[revPBE] TiZrSb2Br2, two-dimensional crystal, in the ZrTiAs2Br2 lattice: electron work function = 4.60 eV
[DFT (PBEsol)] NiCoHfSi2 (I-4m2, tetragonal): cell parameter a = 3.688 Å, lattice constant c = 9.630 Å, density = 8.933 g/cm³, mean NN distance = 2.356 Å, smallest first-neighbour distance of hafnium = 2.849 Å, distance from Hf to its farthest first-shell neighbor = 3.032 Å